First-principles data

crystal	symmetry	system	theory	result
Ba2VTaO6	P4/mmm, no. 123	-	MACE-MPA-0 (machine-learned potential)	C44 84.38 GPa
TaNb4VN6	P-6	-	PBEsol	DOS near EF (about ±0.4 eV) 0.220 states/eV per atom
Fe5CoPtNi	P4/mmm, no. 123	-	SevenNet-0 (machine-learned potential)	cell volume per atom 12 Å³/atom
SrBr2	P42/mnm, no. 136	-	r²SCAN	calculated bandgap 5.0 eV
Ba2BiTaO6	R-3	+2% biaxial strain in the (0001) plane	PBE	ε⊥ (normal to the (0001) plane) -1.710 %
ScGaAl2N4	Pm, no. 6	(010) in-plane biaxial strain of +4.5%	HSE06	calculated bandgap 3.8 eV
M'-LuTaO4	-	-1% uniaxial deformation along [010]	PBE	average electron effective mass 1.94 m₀
Nd2Cu9Mn3P7	Pm	-	PBE	a-axis lattice constant 9.562 Å; lattice parameter b 3.843 Å; c lattice constant 9.571 Å; lattice parameter β (conventional cell) 119.9 degrees
MnFe2Ni3	P4/mmm, no. 123	(001) in-plane biaxial strain of +1%	PBEsol	net magnetic moment μ 1.3 μ_B/atom
W3O	P-31c, no. 163	-	PET-OMAD-S (machine-learned potential)	cell volume per atom 13 Å³/atom
GeZnTe2	I4/mcm, no. 140	at the lattice parameters of SnZnTe2	LDA (VWN)	DOS near EF (about ±0.2 eV) 0.508 states/eV per atom
NbP	I41md, no. 109	(001) in-plane biaxial strain of +1%	PBEsol	strain energy 3.257 meV atom⁻¹; average in-plane normal stress (+ tensile, − compressive) 3.696 GPa